AlSc in #221, unsupported 1.91-nm-thick nanosheet with (110) faces, made, 8-layer slab by r²SCAN → relaxed interlayer spacing (layers 1 and 2 from the top) 2.400 Å, relaxed interlayer spacing (layers 2 and 3 from the top) 2.446 Å, relaxed interlayer spacing (layers 3 and 4 from the top) 2.367 Å
Al2Sc in #227, unsupported 1.07-nm-thick nanosheet with (100) faces, made, 11-atomic-layer slab with two Al-terminated surfaces by r²SCAN → relaxed interlayer spacing (layers 1 and 2 from the top) 0.991 Å, relaxed interlayer spacing (layers 2 and 3 from the top) 0.899 Å, relaxed interlayer spacing (layers 3 and 4 from the top) 0.932 Å
Al3Ir in #194, unsupported 1.94-nm-thick nanosheet with (10-10) faces, made, 16-atomic-layer slab with two Al-terminated surfaces by r²SCAN (remark: partly reconstructed from the ideal cut) → relaxed interlayer spacing (layers 1 and 2 from the top) 0.873 Å, relaxed interlayer spacing (layers 2 and 3 from the top) 1.440 Å, relaxed interlayer spacing (layers 3 and 4 from the top) 1.371 Å